Simulation summary

1. FePt8Cu2 [C2/m, No. 12]: DFT (r2SCAN) G 76.3 GPa, Young's modulus E 207 GPa, Poisson's ratio 0.36, calculated density 18.2 g/cm3, inverse volume compressibility 239 GPa, universal anisotropic index 0.65
2. HgSbAs [P3m1]: r2SCAN+rVV10 G 15.6 GPa, Young's modulus E 40.7 GPa, Poisson's ratio 0.30, calculated density 8.56 g/cm3, inverse volume compressibility 33.0 GPa, universal anisotropic index 4.1
3. ordered Ta1.5Nb1.5Ir [Pmm2, No. 25]: DFT (r2SCAN) G 123 GPa, Young's modulus E 317 GPa, Poisson's ratio 0.29, calculated density 14.7 g/cm3, inverse volume compressibility 247 GPa, universal anisotropic index 0.50
4. CoF2 [P42/mnm, No. 136]: r2SCAN+U G 31.2 GPa, Young's modulus E 85.9 GPa, Poisson's ratio 0.38, calculated density 4.59 g/cm3, inverse volume compressibility 114 GPa, universal anisotropic index 7.2; vs measured: shear modulus = 37.71 GPa (rutile, 298 K, Hill average from single-crystal elastic constants, ultrasonic pulse), Poisson's ratio = 0.347 (rutile, 298 K, Hill average from single-crystal elastic constants, ultrasonic pulse), density = 4.46 g/cm³ (298 K), bulk modulus = 102 GPa
5. YOS [Cmce, No. 64]: DFT (r2SCAN) G 54.0 GPa, Young's modulus E 139 GPa, Poisson's ratio 0.29, calculated density 4.57 g/cm3, inverse volume compressibility 108 GPa, universal anisotropic index 1.0
6. MgPd14Bi [P4/mmm, No. 123]: DFT (r2SCAN) G 40.5 GPa, Young's modulus E 112 GPa, Poisson's ratio 0.39, calculated density 11.5 g/cm3, inverse volume compressibility 164 GPa, universal anisotropic index 2.3
7. Sc2RhCuAl4 [Amm2]: DFT (r2SCAN) G 65.4 GPa, Young's modulus E 164 GPa, Poisson's ratio 0.26, calculated density 4.55 g/cm3, inverse volume compressibility 112 GPa, universal anisotropic index 0.55
8. Cr3RhIr4 [I4/mmm, No. 139]: DFT (r2SCAN) G 170 GPa, Young's modulus E 418 GPa, Poisson's ratio 0.23, calculated density 15.6 g/cm3, inverse volume compressibility 257 GPa, universal anisotropic index 0.47
9. ZrVW [Imma, No. 74]: DFT (r2SCAN) G 49.5 GPa, Young's modulus E 136 GPa, Poisson's ratio 0.37, calculated density 10.3 g/cm3, inverse volume compressibility 175 GPa, universal anisotropic index 0.19
10. CsH3P2O6 [P-1]: DFT (r2SCAN) G 9.3 GPa, Young's modulus E 24.3 GPa, Poisson's ratio 0.30, calculated density 2.84 g/cm3, inverse volume compressibility 19.6 GPa, universal anisotropic index 1.5
11. Ca5Rh2Sn [I4/mcm, No. 140]: DFT (r2SCAN) G 21.4 GPa, Young's modulus E 54.6 GPa, Poisson's ratio 0.28, calculated density 4.01 g/cm3, inverse volume compressibility 40.4 GPa, universal anisotropic index 0.62
12. CuCrHfS4 [Imma, No. 74]: DFT (r2SCAN) G 42.1 GPa, Young's modulus E 110 GPa, Poisson's ratio 0.30, calculated density 5.38 g/cm3, inverse volume compressibility 92.0 GPa, universal anisotropic index 0.20